{"compound": "Co2Ni5Pd", "space_group": "Pm, #6", "method": "DFT (PBEsol)", "average distance between Ni and its 12 nearest neighbours [angstrom]": 2.492, "average distance between Pd and its 12 nearest neighbours [angstrom]": 2.526}
{"compound": "RuCoNi3Ag3", "space_group": "P1", "method": "DFT (r2SCAN)", "remark": "doubtful", "volume [A^3/atom]": 13.6}
{"compound": "NiRh2S4", "space_group": "I4_1/amd, #141", "method": "DFT (PBEsol)", "DOS within ~0.4 eV of E_F [states/eV per atom]": 0.577}
{"compound": "La3AgSnS7", "space_group": "P63", "system": "As substituting for S (site 3 of 3), 1 in 28", "method": "DD-PBE0", "theoretical maximum gap around the Fermi energy [eV]": 1.430, "theoretical energy gap between occupied and unoccupied states [eV]": 1.057, "net μ_spin per cell [Bohr magnetons]": 1, "maximum atom-resolved spin moment [Bohr magnetons]": 0.359}
{"compound": "ScRh2Si2", "space_group": "I4/mmm", "system": "(100) surface, 3.9 Å film", "method": "DFT-LDA", "workfunction [eV]": 4.67}
{"compound": "PtCu6", "space_group": "R-3m, #166", "system": "neutral Pt monovacancy, Cu-rich environment, 28 atoms per supercell", "method": "SG4", "remark": "doubtful: it includes the strain energy of another functional's geometry", "energy of formation [eV]": 1.29}
{"compound": "L12 PtNi3", "space_group": "Pm-3m, #221", "system": "(311) surface, film 4.3 angstroms in thickness", "method": "DFT (PBEsol)", "remark": "doubtful", "net magnetization [Bohr magnetons per atom]": 0.66}
{"compound": "La2PtAl3", "space_group": "R-3m", "system": "neutral N interstitial, 24-atom cell, from the pure elements", "method": "hybrid DFT (HSE06)", "remark": "doubtful: it includes the strain energy of another functional's geometry", "energy of formation [eV]": -0.62}
{"compound": "Co8Pt", "space_group": "I4/mmm, #139", "system": "neutral Co monovacancy (next to 11 Co and 1 Pt), Pt-rich environment, 27 atoms per supercell", "method": "SevenNet-l3i5 (machine-learned potential)", "energy of formation [eV]": 1.50}
{"compound": "TaNbSn2S4Se4", "space_group": "P-1", "method": "HSE06+D3(BJ)", "volume [A^3/atom]": 22.0}
{"compound": "In6Al2P5As3", "space_group": "P1", "method": "TM", "theoretical maximum gap around the Fermi energy [eV]": 0.892, "theoretical energy gap between occupied and unoccupied states [eV]": 0.892}
{"compound": "Rh4Sn5", "space_group": "Fmmm, #69", "system": "neutral Rh monovacancy (site 3 of 3), 36-atom supercell", "method": "DFT (r2SCAN)", "average outward breathing displacement of the defect's nearest neighbours [angstrom]": -0.027, "displacement d_max of the most displaced host atom [angstrom]": 0.105}
{"compound": "CoRhAs2S2", "space_group": "P2_1, #4", "method": "hybrid DFT (HSE06)", "crystallographic density D_x [g cm⁻³]": 6.890, "avg. NN distance r_NN [angstrom]": 2.290, "a [angstrom]": 5.656, "unit-cell parameter b [angstrom]": 5.660, "c-axis length [angstrom]": 5.659, "β angle of the conventional unit cell [deg]": 90.17}
{"compound": "Cs3As2Cl9", "space_group": "P-3m1", "system": "Ba substituting for Cs (site 2 of 2), 1 in 6", "method": "r2SCAN+D3(BJ)-ATM", "substitution energy E_sub [eV]": -0.93}
{"compound": "Ca2CrN3", "space_group": "P-1, #2", "system": "(100) surface, film 14.1 angstroms in thickness", "method": "DFT (PBEsol)", "valence band maximum below the vacuum level [eV]": 2.57}
{"compound": "Sc4GaAl2N7", "space_group": "Cm, #8", "system": "neutral Sc monovacancy (site 1 of 4), relative to the pure elements, supercell of 28 atoms", "method": "r2SCAN+rVV10", "energy of formation [eV]": 10.20}
{"compound": "SrSO3", "space_group": "P2_1/m, #11", "system": "(010) surface, film 10.5 angstroms in thickness", "method": "DFT (PBEsol)", "CBM depth below vacuum [eV]": 2.00}
{"compound": "full-Heusler Co2FeAl", "system": "Co-site Ag, with 6.25% silver", "method": "hybrid DFT (HSE06)", "DOS within ~0.4 eV of E_F [states/eV per atom]": 0.312, "spin polarization near E_F [%]": -11.54, "net μ_spin per cell [Bohr magnetons]": 42.27, "maximum atom-resolved spin moment [Bohr magnetons]": 3.233}
{"compound": "BeZnCd4Te6", "space_group": "Cm, #8", "method": "GLLB-SC", "average electron effective mass [m_0]": 0.11}
{"compound": "PtNiCu6", "space_group": "C2/m, #12", "system": "(010) surface, film 9.1 angstroms in thickness", "method": "DFT (PBEsol)", "workfunction [eV]": 5.00}
{"compound": "Ti3AlC2", "space_group": "P6_3/mmc, #194", "system": "Al-site Au, with 12.5% gold", "method": "DFT (r2SCAN)", "DOS within ~0.4 eV of E_F [states/eV per atom]": 0.334}
{"compound": "Fe8Co2Si", "space_group": "C2/m, #12", "system": "(100) surface, film 13.7 angstroms in thickness", "method": "HISS", "remark": "doubtful: it includes the strain energy of another functional's geometry", "surface formation energy [J/m²]": 2.23}
{"compound": "Y6Sb5Se", "space_group": "C2/m, #12", "system": "neutral Y monovacancy (site 2 of 2), 36-atom supercell", "method": "hybrid DFT (HSE06)", "DOS within ~0.4 eV of E_F [states/eV per atom]": 0.137}
{"compound": "LaCu2Sb2Se2O4", "space_group": "Fmmm", "method": "rVV10", "remark": "doubtful: it relaxed to a cell whose proportions differ from the given one's by over 8%", "DOS within ~0.4 eV of E_F [states/eV per atom]": 0.303}